DFT results

Crystal & Space group & Method & Result \\
\hline
Ba2Fe2OSe2F2 & I4/mmm & HSE06 hybrid DFT & computed E_g 3.09 eV \\
In2PuO6 & P42/mnm & r2SCAN+U & ⟨V_Bader⟩(In) 11.7 Å³; ⟨V_Bader⟩(Pu) 13.9 Å³; ⟨V_Bader⟩(O) 13.9 Å³ \\